First-principles data

compound & symmetry & case & theory & remark & result & experiment \\
\hline
HfZrTiGeO$_{8}$ & P2 & - & r²SCAN & doubtful: it includes the strain energy of another functional's geometry & ΔH$_{f}$ -3.14 eV/atom & - \\
LiInSe$_{2}$ & Pna2$_{1}$ & (0 1 0) face, 17.1 Å film & PBE0@PBE & - & E$_{vac}$ − E$_{CBM}$ 3.80 eV & - \\
Ga$_{2}$AlN$_{2}$P & Cm & Sn replacing P (site 1 of 2), 1 in 6 & LDA & doubtful: it includes the strain energy of another functional's geometry & substitutional energy 3.39 eV & - \\
MgZnAl4O8 & F-43m & - & rigid-ion Morse (force field) & - & bulk modulus B 219 GPa & - \\
Al2AsP & Pmc21 & - & PBE+D3(BJ) & doubtful: it includes the strain energy of another functional's geometry & E$_{mix}$ (ref. AlAs and AlP, both P63mc) 4.487 meV/atom & - \\
RuCo & P$\bar{3}$m1 & (10$\bar{1}$0) face, 6.9 Å film & GGA-PBEsol & - & density of states N(E) averaged over approximately E$_{F}$ ± 0.2 eV 1.337 states/eV per atom; spin polarisation near the Fermi level -26.41 %; maximum site-projected spin moment 1.785 Bohr magnetons & - \\
ordered Hf$_{0.5}$Ti$_{0.5}$Si & Pmn2$_{1}$ & (1 0 0) face, 3.7 Å film & PW91 & doubtful: it includes the strain energy of another functional's geometry & surface energy 1.88 J/m^2 & - \\
InGaNAs & R3m & (11$\bar{2}$0) face, 7.1 Å film & GGA-PBEsol & - & valence band maximum below the vacuum level 4.46 eV & - \\
MgSnSTe & R3m & (11$\bar{2}$0) face, 18.3 Å film & HSE06@PBE & - & calculated smallest direct gap 0.844 eV & - \\
cubic antiperovskite Ca$_{3}$PbO & - & F replacing O, 1 in 7 & SevenNet-0 (machine-learned potential) & - & substitutional energy 0.30 eV & - \\
V12FeCoNi2 & Fm-3 & - & GGA-PBEsol & - & ΔH$_{f}$ -0.20 eV/atom & - \\
Nb2AsP & Imm2 & (010) surface, 8.5 Å film & GGA-PBE & - & work function φ 4.55 eV & - \\
CsCl-type CsH & Pm-3m & (110) surface, 16.3 Å film & PBE+D3(BJ) & - & valence band maximum below the vacuum level 2.79 eV & - \\
ZrGeO$_{4}$ & P4/nbm & In replacing Ge, 1 in 4 & r²SCAN & - & lattice parameter a 5.157 angstrom; unit-cell edge length c 4.861 angstrom; average of the 4 shortest interatomic distances from the doping site 2.048 angstrom; change in cell volume per atom 4.239 % & - \\
BaCa2Ta3O9 & P-3m1 & - & GGA-PBEsol & - & V/N 13.0 Å^3/atom & - \\
RuCo$_{5}$ & P2/m & (0 0 1) face, 6.2 Å film & r²SCAN & doubtful: it includes the strain energy of another functional's geometry & surface energy 2.52 J/m^2 & - \\
MnFeNi$_{2}$ & Pmmm & (1 1 0) face, 8.3 Å film & GGA-PBE & - & avg. NN distance r$_{NN}$ 2.422 angstrom; separation of the film's two opposite outermost atomic planes 6.649 angstrom; minimum nearest-neighbour distance 2.390 angstrom & - \\
W$_{2}$MoGe$_{6}$ & C222 & - & GGA-PBEsol & - & ΔH$_{f}$ -0.03 eV/atom & - \\
ThAu$_{2}$Al$_{2}$ & P4/nmm & La replacing Th, 10% La & LDA & - & density of states N(E) averaged over approximately E$_{F}$ ± 0.4 eV 0.464 states/eV per atom & - \\
C54 TiSi$_{2}$ & - & neutral Si monovacancy, under +2.4% of biaxial strain in the (001) plane, 36-atom cell & GGA-PBE & - & average outward displacement of the defect's nearest neighbors -0.020 angstrom; largest atomic shift in the host crystal 0.114 angstrom & - \\
Sc2VN3 & - & (10-10) film, about 8 Å thick ({211} on the underlying cubic axes), with Lu for the outermost Sc & GGA-PBE & - & work function φ 3.35 eV & - \\
ScInNb$_{2}$S$_{4}$Se$_{4}$ & Cm & - & PET-OMAD-S (machine-learned potential) & doubtful: it includes the strain energy of another functional's geometry & E$_{mix}$ (ref. InNbS$_{2}$Se$_{2}$ and ScNbS$_{2}$Se$_{2}$, both Pm) 9.745 meV/atom & - \\
TaRu & R$\bar{3}$m & (11$\bar{2}$0) face, 7.3 Å film & LDA & - & calculated energy gap 0.00 eV & - \\
InTe & Fm$\bar{3}$m & (0 0 1) face, 9.4 Å film & SevenNet-0 (machine-learned potential) & - & surface energy 0.10 J/m^2 & - \\
CaIn$_{2}$Si$_{2}$ & P4mm & Mg replacing In, 8.33% Mg & r²SCAN & doubtful & density of states N(E) averaged over approximately E$_{F}$ ± 0.4 eV 0.196 states/eV per atom & - \\
AlCu & P-6m2 & (11-20) surface, 12.4 Å film & LDA & - & work function φ 4.34 eV & - \\
LiBiCl$_{4}$ & C2/m & ultrathin sheet, 2 layers & HSE06 & - & E$_{vac}$ − E$_{CBM}$ 4.36 eV & - \\
orthorhombic LiMgN & - & neutral Li monovacancy, 24-atom cell, from the pure elements & LDA & doubtful: it includes the strain energy of another functional's geometry & formation enthalpy 2.21 eV & - \\
PtAl & P4/mmm & - & MACE-MPA-0 (machine-learned potential) & - & ΔH$_{f}$ -0.94 eV/atom & PtAl (P213): formation enthalpy -47.95 kcal/mol (298 K) \\
BeTa3Ga & Cmmm & - & GGA-PBEsol & - & ΔH$_{f}$ -0.26 eV/atom & - \\
GaAl3Sb2As2 & Pm & - & PET-MAD-S 1.6 (machine-learned potential) & - & Hill-averaged shear modulus G$_{H}$ 33.69 GPa; aggregate Young's modulus Y (VRH) 84.87 GPa; maximum zone-centre vibrational frequency of the computational cell 354.5 cm-1; E$_{mix}$ (ref. GaAl$_{3}$Sb$_{4}$ and GaAl$_{3}$As$_{4}$, both Pm) 25.88 meV/atom; isotropic Poisson ratio (VRH) 0.260; Vickers hardness H$_{V}$ from an empirical formula 5.087 GPa & - \\
ZrSi$_{2}$O$_{6}$ & C222 & - & GGA-PBE & - & ΔH$_{f}$ -2.87 eV/atom & - \\